Cd7HgS8 (P3m1, #156), V(S)^× (site 8 of 8), 48-atom cell, μ_i = μ_i(pure element) by DFT-PBEsol → ΔE_f 2.12 eV
In2Ga5Sb7 (P1, #1), V(Ga)^× (site 5 of 5), simulation box of 28 atoms by DFT-PBEsol → calculated HOMO-LUMO energy gap ΔE_HL 0.000 eV